{"compound": "monoclinic hafnium oxide", "space_group": "P2₁/c, No. 14", "system": "nearest-neighbor S_O–F_O pair", "method": "HSE06", "remark": "F_O–S_O(+5) may not be converged; a level of F_O–S_O may be missing", "metastable (6+/5+) CTL above the VBM [eV]": 0.23, "metastable (6+/5+) CTL below the CBM [eV]": 5.45, "metastable (5+/4+) CTL above the VBM [eV]": 1.91, "metastable (5+/4+) CTL below the CBM [eV]": 3.77}